Computed values

| Compound | Symmetry | Case | Method | Electronic DOS in a window of about ±0.4 eV centered on the Fermi energy [states/eV per atom] |
|---|---|---|---|---|
| rhombohedral Ir3NiB3 (iridium nickel boride) | R-3, no. 148 | substitutional Se on the B site (Se(B)), 8.33% Se doping | r²SCAN | 0.374 |